Computed values

According to HSE06, KTaO3 in Pm-3m, no. 221 has a length of lattice vector a of 3.988 Å, a ρ_calc of 7.017 g/cm³ and a mean distance to the closest neighbouring atom of 2.159 Å. Measurements on it find a = 3.989 Å (single crystal) and a density of 7.012 g/cm³ (cubic perovskite).

At the r2SCAN level, calcium ferrite-type SrIn2O4 (-3% biaxial strain in the (010) plane, other dimensions held) shows a mean biaxial stress (tension positive) of -11.18 GPa.